DFT results

- amorphous Al2O3 surface bearing 7.2 OH groups per nm², reaction O-H* + SiMe3(OMe) → O-SiMe3* + MeOH (SiMe3(OMe) = methoxytrimethylsilane), at a gas pressure of 10 Pa, in a 1.11 nm² simulation cell: transition-state theory on ωB97M-V//r2SCAN+rVV10 (remark: r2SCAN+rVV10 missed its lab check on sticking probabilities; crowded by its periodic images; one patch of a glass that a learned potential made; the slab has a lower form) Arrhenius activation energy of the reaction from the adsorbed state at 250 °C 1.34 eV, log10[k(250 °C)/s⁻¹] for the adsorbed precursor state reacting -0.2, base-10 logarithm of the reverse rate coefficient in s⁻¹ at 250 °C 5.5, log10 of the reaction probability per surface collision at 250 °C -8.1
- amorphous SiO2 surface bearing 4.1 OH groups per nm², reaction O-H* + Mo(NtBu)2(NMe2)2 → O-Mo(NtBu)2(NMe2)* + HNMe2 (Mo(NtBu)2(NMe2)2 = bis(tert-butylimido)bis(dimethylamido)molybdenum) at a full inhibitor layer of (dimethylamino)trimethylsilane (bound by SiMe3(NMe2) + H* → SiC3H9* + C2H7N; 2.8 per nm²), less one molecule per cell,, at a gas pressure of 10 Pa, in a 1.45 nm² simulation cell: transition-state theory on r2SCAN+rVV10 (remark: not checked against measurements; one patch of a glass that a learned potential made; the slab has a lower form; with estimated vibrations) Arrhenius activation energy of the reaction from the adsorbed state at 250 °C 0.16 eV, log10 of the first-order pre-exponential factor for reaction of the adsorbed species in s⁻¹ at 250 °C 11.3, log10[k(250 °C)/s⁻¹] for the adsorbed precursor state reacting 9.8, base-10 logarithm of the reverse rate coefficient in s⁻¹ at 250 °C 8.4, log10 of the reaction probability per surface collision at 250 °C -3.9
- clean (110) facet of W, reaction SiMe3(NMe2) → C5H14NSi* + H* (by C-H scission; SiMe3(NMe2) = (dimethylamino)trimethylsilane), at a gas pressure of 10 Pa, in a 1.13 nm² simulation cell: transition-state theory on rev-vdW-DF2//r2SCAN+rVV10 (remark: this method missed its lab check on sticking probabilities) Arrhenius activation energy of the reaction from the adsorbed state at 250 °C 0.23 eV, log10[k(250 °C)/s⁻¹] for the adsorbed precursor state reacting 9.8, base-10 logarithm of the reverse rate coefficient in s⁻¹ at 250 °C 0.0, log10 of the reaction probability per surface collision at 250 °C 0.0
- amorphous Si3N4 with 4.3 NH2 and 4.3 NH per 100 Å² of surface, reaction NH2* + PhSH → SPh* + NH3 (PhSH = benzenethiol), at a gas pressure of 10 Pa, in a 1.16 nm² simulation cell: transition-state theory on rev-vdW-DF2//r2SCAN+rVV10 (remark: this method missed its lab check on sticking probabilities; a lower path may exist; its edge-sharing tetrahedra may be unusually reactive; one patch of a glass that a learned potential made; the slab has a lower form) Arrhenius activation energy of the reaction from the adsorbed state at 250 °C 0.98 eV, log10[k(250 °C)/s⁻¹] for the adsorbed precursor state reacting 2.7, base-10 logarithm of the reverse rate coefficient in s⁻¹ at 250 °C 6.4, log10 of the reaction probability per surface collision at 250 °C -8.3